monoclinic intermetallic TaPd3 (P21/m) by WC => near-Fermi-level density of states (DOS, window half-width ≈ 0.4 eV) 0.444 states/eV per atom
hexagonal Nb2W5C2N5 (P-6m2), substitutional zirconium impurity at the tungsten site (site 1 of 3), 20% Zr substitution by SCAN => near-Fermi-level density of states (DOS, window half-width ≈ 0.4 eV) 0.275 states/eV per atom
TaPt3S4Se4 (P3m1), Br substituting for S (site 4 of 4), 1 in 12 by MS1 => near-Fermi-level density of states (DOS, window half-width ≈ 0.4 eV) 0.179 states/eV per atom
TaSn3S4Se4 (P2/m), neutral Se vacancy (next to 3 Sn), 24-atom cell by rVV10 => near-Fermi-level density of states (DOS, window half-width ≈ 0.4 eV) 0.328 states/eV per atom
Rh2AgZn3 (P4/mmm), neutral Rh vacancy, 24-atom cell by HSE => near-Fermi-level density of states (DOS, window half-width ≈ 0.4 eV) 0.217 states/eV per atom
Ag2ZnAlTe4 (I-4), Sn substituting for Al, 1 in 4 by GGA-PBEsol => near-Fermi-level density of states (DOS, window half-width ≈ 0.4 eV) 0.435 states/eV per atom
tetragonal intermetallic WPd9Zn2 (P4/mmm), substitutional gold impurity at the palladium site (site 3 of 4), 2.78% Au substitution by r²SCAN => near-Fermi-level density of states (DOS, window half-width ≈ 0.4 eV) 0.593 states/eV per atom
hexagonal intermetallic Pt2Sn3 (P63/mmc), substitutional cadmium impurity at the tin site (10-fold site), 4.17% Cd substitution by optB88-vdW => near-Fermi-level density of states (DOS, window half-width ≈ 0.4 eV) 0.344 states/eV per atom